Simulation summary

[optB88-vdW//r²SCAN+rVV10] clean C54-TiSi₂(001), MoO2Cl2 adsorbed on a full inhibitor layer of acetic acid (bound by AcOH → C2H3O2* + H*; 3.2 per nm²), less one molecule per cell,, 1.57 nm² cell (remark: not checked against measurements; its electronic state is in doubt; the slab has a lower form): molecular adsorption energy (negative if bound) = -2.96 eV
[transition-state theory on optB88-vdW//r²SCAN+rVV10 (no better than guessing on published processes)] clean molybdenum (110) versus OH-terminated amorphous TiO₂ (4.1 OH/nm²), initial uptake of MoCl5 after the inhibitor butanal (100 Pa; a layer with a one-molecule gap in each cell wherever it stays), precursor at 10 Pa (remark: r2SCAN+rVV10 missed its lab check on sticking probabilities; first steps on ideal surfaces, not a film's selectivity; one patch of a glass that a learned potential made; the limits are for a further step that takes 1 s or no time; this approach missed its lab check on selectivity; uptake on Mo(110) is rough; uptake on TiO2 is rough): lower limit of log10 of the uptake rate on Mo(110) over that on TiO2 (250 °C) = -2.9, lower limit of log10 of the uptake rate on Mo(110) over that on TiO2 (400 °C) = -3.9, lower limit of log10 of the uptake rate on Mo(110) over that on TiO2 (550 °C) = -4.5, upper limit of log10 of the uptake rate on Mo(110) over that on TiO2 (250 °C) = 0.0, upper limit of log10 of the uptake rate on Mo(110) over that on TiO2 (400 °C) = 0.2, upper limit of log10 of the uptake rate on Mo(110) over that on TiO2 (550 °C) = 0.8
[harmonic transition-state theory on rev-vdW-DF2] the reaction AlH3Cl* + Rh(CO)2* → RhH(CO)2* + AlH2Cl* on Al/Rh-terminated RhAl(110) (remark: this method missed its lab check on barriers; the saddle has no imaginary mode on a rigid slab): log10 of the forward rate constant in s⁻¹ (200 °C, per site at unit coverages) = 1.6, log10 of the forward rate constant in s⁻¹ (300 °C, per site at unit coverages) = 3.6, log10 of the forward rate constant in s⁻¹ (400 °C, per site at unit coverages) = 5.0, log10 of the backward rate constant in s⁻¹ (300 °C, per site at unit coverages) = 2.1
[r²SCAN+rVV10] MFM capacitor at V = 0 (film: Pca21 Hf₀.₅Zr₀.₅O₂ (111), both electrodes: Ru (0001)), 6 cation planes thick, ordered alloy, hcp Ru strained to fit the film, abrupt single-domain model, polarization counted from cubic fluorite, polarized from bottom to top, with one added O atom just under cation plane 2 from the bottom (by its place in the cubic fluorite), one per 45 Å², neutral cell (remark: not checked against measurements; the defect is spread over several sites): formation energy of the added O (relative to O2 at 0 K, uncorrected) = -1.88 eV, number of electrons that the defect gives the bottom electrode's own atoms (Bader) = -0.69, number of electrons that the defect gives the top electrode's own atoms (Bader) = -0.08, Bader charge of the added O = -1.28 e
[PBEsol] wurtzite ZnO with Li on 4.17% of the cation sites and In on 4.17% of the cation sites, stress-free, one quasi-random Zn44Li2In2O48 cell, uniform polarization reversal through the layered hexagonal structure (remark: the same calculation in r2SCAN+rVV10 missed its lab check; real films switch at far lower fields): intrinsic coercive field from the path's steepest slope (forward) = 16.1 MV/cm, intrinsic coercive field from the path's steepest slope (backward) = 15.9 MV/cm
[rev-vdW-DF2//r²SCAN+rVV10] amorphous Al2O3 with 7.2 OH per nm², reaction AsH3 → AsH2* + H*, 1.11 nm² cell (remark: not checked against measurements; one patch of a glass that a learned potential made; the slab has a lower form): reaction energy (from the separated reactants to the adsorbed products) = 1.26 eV
[r²SCAN + T-matrix and Boltzmann transport] B3 AlSb, Mg replacing Al, charge -1, no free-carrier scattering, 1e20 defects/cm³ (remark: this method missed its lab check on dopants that give free carriers; the defect's scattering is probably a little low): lattice thermal conductivity at 300 K (with only the defect's force-constant change) = 35.3 W/(m K)
[ωB97M-V//r²SCAN+rVV10] a-GaF₃, reaction GaCl* + F* + SiCl4(g) → GaCl2* + SiFCl3(g) at a top Ga atom (originally bonded to 5 F), 1.39 nm² cell (remark: not checked against measurements; a state may be metastable; one site of one small amorphous model): reaction energy of the ligand's uptake = -0.63 eV
[HSE06] HfZrO₄ in Pc, no. 7, Mg replacing Hf, polar orthorhombic phase, Hf and Zr in alternate (001) planes, charge -1, spin 1/2, about C1 symmetry, nucleus: O with 2 Zr at 2.05 to 2.14 Å and 1 Hf at 2.14 Å, 2.79 Å from the atom with the most spin: net p spin on the atom (in its PAW sphere) = 0.019 electrons
[r²SCAN+rVV10] Ti(OMe)4 adsorbed on hydroxylated monoclinic ZrO2(-111), with 4.5 bridging OH per nm², coverage 0.75 per nm², intact (remark: a bond of the surface opens): deformation energy of the surface = 1.23 eV, deformation energy of the adsorbate = 1.97 eV, interaction energy of the deformed adsorbate and surface = -6.77 eV, nonlocal dispersion term of the adsorption energy = -0.71 eV
[r2SCAN] zinc blende SiGe in F4̄3m, no. 216, defect pair of P replacing Ge and a Si monovacancy, an ordered alloy, in its lowest form at each charge (remark: not checked against measurements): relaxation volume (charge +1, Fermi level at the valence band top) = -13.6 Å³, relaxation volume (charge +1, Fermi level at the conduction band bottom) = -16.4 Å³, slope of the formation energy with tensile biaxial strain in the (001) plane (charge +1, Fermi level at the valence band top, minimum over orientations) = 93 meV/%, slope of the formation energy with tensile biaxial strain in the (001) plane (charge +1, Fermi level at the valence band top, maximum over orientations) = 93 meV/%, slope of the formation energy with tensile strain under uniaxial stress along [110] (charge +1, Fermi level at the valence band top, minimum over orientations) = -20 meV/%, slope of the formation energy with tensile strain under uniaxial stress along [110] (charge +1, Fermi level at the valence band top, maximum over orientations) = 110 meV/%
[r²SCAN with semicore states] amorphous oxide of In and Ga in the atomic ratio 1:2, O atom (bonded to 2 In and 1 Ga at 1.87 to 2.16 Å), defect-free, quenched sample 1 (remark: such values missed their lab check; a learned potential made the glass): quadrupole coupling C_Q of ¹⁷O = 5.69 MHz
[r2SCAN] a-InGaZnO₄ model prepared by cooling at 3 K/ps, In atom (bonded to 5 O; 3.21 Å from the defect) at interstitial H (charge -1; as H on metal; nearest metals In at 1.9 Å, Zn at 1.9 Å, Zn at 2.5 Å, In at 3.2 Å and In at 3.3 Å) (remark: not checked against measurements; a learned potential made the glass; usually not the lowest form at this charge; includes a lasting rearrangement of the glass; without the cell's charged background, about 0.2 eV higher per unit of positive charge; with the core hole its sign may differ): initial-state In 1s binding-energy shift (relative to its element's mean in the defect-free film) = 0.06 eV, initial-state In 1s binding-energy shift (relative to the same atom without the defect) = 0.03 eV
[r²SCAN+rVV10] clean (110) facet of Mo, reaction [C5H7O2]* + Mo(MeCp)(CO)2(NO) → [C5H7O2]Mo(MeCp)(CO)(NO)* + CO (Mo(MeCp)(CO)2(NO) = dicarbonyl(methylcyclopentadienyl)(nitrosyl)molybdenum) at a full inhibitor layer of acetylacetone (enol) (bound by Hacac → C5H7O2* + ½ H2; 3.3 per nm²), 1.54 nm² cell (remark: an unconfirmed saddle): Bader charge of the reacting O atom at the transition state = -1.22 e, Bader charge of the reacting Mo atom at the transition state = 1.60 e, Bader charge of the reacting C atom at the transition state = 1.00 e
[r²SCAN+rVV10] wurtzite AlN with B on 2.08% of the cation sites, stress-free, one quasi-random Al47BN48 cell, lowest unconstrained path found for polarization reversal in 48 formula units: volume per cation site (at the transition state) = 20.94 Å³, c/a ratio (at the transition state) = 1.620, theoretical band gap (at the transition state) = 4.44 eV
[harmonic transition-state theory on optB88-vdW//rev-vdW-DF2] elementary step C₂H₂* → CHC* + H* on CH₃C-covered Rh(111) with 4.0 preadsorbed CH₃C per nm², 1.01 nm² cell (remark: the same calculation in rev-vdW-DF2 missed its lab check on clean surfaces' barriers; any barrier to entering the layer is left out): log10 of the reaction probability per collision from the gas (300 °C, if the layer doesn't block it) = 0.0
[r2SCAN] junction of two (111)-oriented face-centered cubic copper crystals separated by 4 atomic planes of (110)-oriented body-centered cubic molybdenum, listed from the bottom up, matched at 10:8:10 surface cells, strained by up to 1.1%, each crystal's close-packed rows turned from the last one's by 6° then 6°, the two leads aligned (remark: an idealized interface): net Bader charge per area of the lower Cu = -2.2 e/nm², net Bader charge per area of the Mo = 4.5 e/nm², net Bader charge per area of the upper Cu = -2.2 e/nm²
[r²SCAN-D4//ωB97X-D3(BJ)] the gas-phase reaction HfCp2Cl2 + cyclo[OSiH2OSiH2OSiH2] → Hf(OSiH2OSiH2OSiH2Cl)Cp2Cl, second reactant: a molecular model of a siloxane ring of three Si; surface modeled: silica (remark: not checked against measurements): reaction enthalpy at 298 K = -8.5 kJ/mol
[LDA] antipolar orthorhombic HfO₂ (space group Pbca) with substitutional silicon at 3.12% of cation sites and charge-uncompensated vacancies at 3.12% of O sites, stress-free, one quasi-random Hf31SiO62 cell (remark: not checked against measurements): shortest edge of the pseudocubic cell = 4.932 Å, middle edge of the pseudocubic cell = 5.007 Å, longest edge of the pseudocubic cell = 5.175 Å
[r²SCAN on HSE06 geometries] zincite (ZnO), As replacing O, charge +1, spin 1, about C1 symmetry, nucleus: O with 4 Zn at 1.92 to 1.99 Å, 3.31 Å from the atom with the most spin: quadrupole coupling eQVzz/h of ¹⁷O = -1.05 MHz, net spin on the atom (in its Voronoi cell) = 0.052 electrons
[r2SCAN] wurtzite AlN with Y on 50% of the cation sites, stress-free, one quasi-random Al24Y24N48 cell, uniform polarization reversal through the layered hexagonal structure: spontaneous polarization (half the charge switched along c) = 84.5 μC/cm²
[ωB97M-V//ωB97X-D3(BJ)] gaseous SbOF3, name: trifluorooxoantimony: change in the cation's energy on relaxing from the neutral's geometry = -0.60 eV, change in the anion's energy on relaxing from the neutral's geometry = -1.08 eV
[RPBE on rescaled r²SCAN geometries] Ir in Fm-3m, B trapped at a vacancy, B next to 5 Ir, including the vacancy's formation, B taken from B2H6 with release of H2 (remark: not checked against measurements): solution energy (without zero-point energy) = 1.46 eV, solution energy (with zero-point energy from r2SCAN) = 1.13 eV
[CCSD(T)//ωB97X-D3(BJ)] gas-phase dissociation AsH2Me → AsH2 + CH3 (remark: not checked against measurements): bond dissociation energy at 0 K = 2.62 eV